When B4Ca2Ni3Os3 [Imm2, No. 44] is calculated with DFT-PBE, the heat of formation is -0.23 eV atom⁻¹.